Simulation summary

At the AM05 level, GaTlPAs in Pmm2, orthorhombic (+1.5% biaxial strain in the (001) plane) shows a lowest ω_opt(Γ) (< 0 if imaginary) of 51.41 cm^-1.
At the r2SCAN level, ordered Cd0.5Zn0.5O in P3m1, trigonal (-1.5% biaxial strain in the (0001) plane) shows a (0001) out-of-plane strain of 1.433 %.
At the HSE06@PBE level, InBP2 in P-4m2, tetragonal shows a calculated minimum direct energy gap of 1.192 eV.
According to PBE, BiMnNa in P4/nmm, tetragonal (+1.5% biaxial strain in the (110) plane, other dimensions held) (remark: doubtful: the result may have an error that comes from the set-up or the analysis) has a conduction-band effective mass of 1.26 mₑ.
According to PBE+D3(BJ), SnHfS2Se2 in Pm, monoclinic has a minimum distance from Hf to its nearest neighbors of 2.496 Å and a maximum distance from Hf to its first-shell neighbors of 2.745 Å.
According to PBEsol, ordered Mg0.5Zn0.5SiAs2 in I-4, tetragonal (-1.2% uniaxial strain along [110]) has a mean atomic volume of 22.3 A^3/atom.
According to HSE06@PBE, ordered In0.5Ga0.5S0.25Se0.75 in P3m1, trigonal (-2.4% biaxial strain in the (0001) plane) has a calculated minimum direct energy gap of 1.744 eV.
According to HSE06@PBE, Zr3SiO8 in P-43m, cubic (+3.6% uniaxial strain along [110]) has a calculated VBM–CBM gap of 5.63 eV.
At the PBEsol level, ordered Sc0.6Ga0.4N in Immm, orthorhombic shows a calculated VBM–CBM gap of 0.96 eV.
According to PBEsol+D3, BiSrO2I in Cmcm, orthorhombic has a conduction-band effective mass of 0.53 mₑ.
According to rev-vdW-DF2, CoIrBi2O6 in P4mm, tetragonal has a formation enthalpy of -0.97 eV/atom.
According to revPBE+D3(BJ), AgRbO in P4/nmm, tetragonal has a conduction-band effective mass of 0.52 mₑ.
According to r2SCAN, GdNiBi in F-43m has a K_0 of 83 GPa.
At the PET-OMAD-S (machine-learned potential) level, wurtzite ZnSe in P63mc, hexagonal (+2.4% biaxial strain in the (10-10) plane) shows a strain-induced change in total energy of 8.733 meV/atom and an average in-plane stress (σ_xx + σ_yy)/2 (tensile > 0) of 2.534 GPa.
At the rev-vdW-DF2 level, Al2SnCuS5 in P3m1, trigonal shows an a of 3.579 Å, a cell length c of 14.98 Å, a ρ of 3.961 g/cm³, an average nearest-neighbour interatomic distance of 2.450 Å, a minimum distance from Al to its nearest neighbors of 2.340 Å and a maximum distance from Al to its first-shell neighbors of 2.617 Å.
At the PBEsol level, AgCuB2C2 in P-3m1, trigonal shows a mean atomic volume of 9.7 A^3/atom.